Calculated properties

Pb₇STe₆ [P1̄], Al-on-Pb substitution (site 4 of 4), 1 in 14 / GGA-PBEsol / calculated max. energy gap near EF 0.367 eV / calculated gap between the highest occupied and lowest unoccupied levels 0.000 eV
monoclinic BaIrO₃ [C2/m], Cl-on-O substitution (site 1 of 6), 1 in 18 / r²SCAN / DOS within ~0.4 eV of EF 0.403 states/eV per atom / spin polarization ratio near the Fermi energy -17.48 % / cell spin magnetic moment 2.755 Bohr magnetons / largest local spin magnetic moment μ_spin 0.589 Bohr magnetons
Ga₄Al₂BP₇ [R3m], neutral vacant Ga site (site 3 of 4), 56-atom cell, from the pure elements / HSE (remark: doubtful) / formation energy E_f 4.94 eV
ordered GaP₀.₇₅Sb₀.₂₅ [P3m1], neutral vacant P site (site 3 of 3), 32-atom cell / PBE0 (remark: doubtful) / cell spin magnetic moment 0.499 Bohr magnetons / largest local spin magnetic moment μ_spin 0.095 Bohr magnetons
CaTlSbCl₆ (112̄0) [P312], 7.0 Å film / HSEsol / ionization potential (IP) 7.46 eV
Li₄MoO₅ [P1̄], P-on-O substitution (site 2 of 5), 1 in 20 / BEEF-vdW / cell spin magnetic moment 1 Bohr magnetons
TiS [P6̄m2], Au-on-Ti substitution, 1 in 18 / HISS / DOS within ~0.4 eV of EF 0.199 states/eV per atom
MgBe2Hg9S6Te6 [Cm] / SCAN+rVV10 (remark: doubtful: it includes the strain energy of another functional's geometry) / ΔE_mix vs. R3m BeHg₃S₂Te₂ and R3m MgHg₃S₂Te₂ -6.040 meV/atom
Pt2Ni [I4/mmm], (100) surface, 8.1 Å film / GGA-PBEsol / surface energy per unit area 2.39 J/m2
KAgSiF6 [P312] / GGA-PBEsol / calculated max. energy gap near EF 3.216 eV / calculated gap between the highest occupied and lowest unoccupied levels 3.216 eV
WRhPt (100) [I4mm], 5.5 Å film / GGA-PBEsol / surface energy per unit area 2.94 J/m2
Ni₉Ga₃B₂C [P3̄m1] / PET-OMat-S (machine-learned potential) / maximum zone-centre phonon frequency ω_max of the modelled cell 721.3 cm-1
BaMgO₂ (100) [P4/nmm], 9.8 Å film / HSE / ionization potential (IP) 4.83 eV
Ba3Sc2ZrO9 [P-3m1], Y substituting for Sc, 1 in 4 / r²SCAN / unit-cell edge length a 5.973 Å / cell length c 7.343 Å / doped-site bond distance d_avg, averaged over the 6 nearest neighbours 2.213 Å / change in cell volume per atom 2.822 %
Y2IrRh [Fm-3m] / GGA-PBEsol / DOS within ~0.4 eV of EF 0.401 states/eV per atom
InSnTe [R3̄m], 2D form, 1 layer / rev-vdW-DF2 / cleavage energy Ecl 0.24 J/m2
Mn₂Ge (001) [I4/mmm], 6.1 Å film / GGA-PBEsol / DOS within ~0.2 eV of EF 0.776 states/eV per atom / spin polarization ratio near the Fermi energy 29.56 % / largest local spin magnetic moment μ_spin 2.719 Bohr magnetons
MgIn2Se4 [I-4], Te substituting for Se, 1 in 20 / r²SCAN / substitutional energy 0.58 eV
AgCuS₆ [P1̄], neutral antisite Ag on the Cu sublattice, 32-atom cell / DFT-LDA / DOS within ~0.4 eV of EF 0.294 states/eV per atom
MgMn₂Rh₃ (101) [P4/mmm], 11.4 Å film / r²SCAN / workfunction 3.94 eV
EuPd₃, (111) thin film, about 7 Å thick, with La for the outermost Eu / HSE03 / workfunction 3.50 eV
Ta₁₆V₂N₉ [C2/m], close pair / HSE / DOS within ~0.4 eV of EF 0.305 states/eV per atom
Sn3S4Se2, P substituting for Se in a sheet, 25% P / r²SCAN / distance between the outermost atomic planes 3.296 Å / doped-site bond distance d_avg, averaged over the 3 nearest neighbours 2.613 Å / ΔA_atom/A_atom -1.740 %
ThSi2-type YSi2 [I41/amd] / r²SCAN / unit-cell edge length a 3.977 Å / cell length c 14.55 Å / crystallographic density Dx 4.187 g/cm3 / mean NN distance 2.582 Å / shortest interatomic distance d_min 2.345 Å; vs measured: a = 4.04, c = 13.42 Å (alpha-ThSi2 type), density 4.39 g/cm³ (tetragonal, theoretical density)
AgAlO2 [P63/mmc], As substituting for Ag, 1 in 8 / r²SCAN / unit-cell edge length a 2.869 Å / cell length c 12.32 Å / doped-site bond distance d_avg, averaged over the 2 nearest neighbours 2.113 Å / change in cell volume per atom -0.281 %
CoNiAs [F-43m], Pd substituting for Co, 1 in 8 / r²SCAN / unit-cell edge length a 5.407 Å / doped-site bond distance d_avg, averaged over the 4 nearest neighbours 2.435 Å / change in cell volume per atom 2.260 %
GaAl₂P₃ [Pmm2], Cd-on-Al substitution (site 2 of 3), 1 in 8 / GAM / calculated max. energy gap near EF 1.829 eV / calculated gap between the highest occupied and lowest unoccupied levels 0.000 eV
Sc₄Pt₂Zn [R3̄m], Zr-on-Sc substitution (11-fold site), 1 in 16 / r²SCAN / substitutional energy 0.61 eV
Lu3TeSe2H3 [R32] / GGA-PBEsol / formation energy from the elements -1.29 eV per atom
Cs₂AuBi [Cmcm] / PBEsol0 / calculated max. energy gap near EF 2.010 eV / calculated gap between the highest occupied and lowest unoccupied levels 2.010 eV
Cu3PSe4 [Pmn21], Mn substituting for Cu (site 2 of 2), 1 in 12 / r2SCAN+rVV10 / cell spin magnetic moment 4 Bohr magnetons / largest local spin magnetic moment μ_spin 4.143 Bohr magnetons
Pd₅Bi₂ [P1̄], neutral Pd self-interstitial, 28-atom cell / r²SCAN / DOS within ~0.4 eV of EF 0.479 states/eV per atom